Calculated properties

Formula; Space group; System; Method; Remark; Result
MgC2; P42/mnm; Ru substituting for Mg, 25% Ru; MGGAC; doubtful: the moment doesn't fit the electron count, so bands are partly filled on this k-mesh; calculated gap between filled and empty levels 0.000 eV
VMo5Ge2; P-4m2; neutral O interstitial, 32-atom cell, from the pure elements; BEEF-vdW; doubtful: it includes the strain energy of another functional's geometry; defect formation energy 1.3 eV
tetragonal LaAgOSe(100); #129; 4.1 Å slab; MACE-MPA-0 (machine-learned potential); -; surface energy 0.6 J/m²
monoclinic ordered Cs₀.₄Li₀.₆Br(010); #12; 4.3 Å slab; r²SCAN; -; calculated smallest direct gap 5.375 eV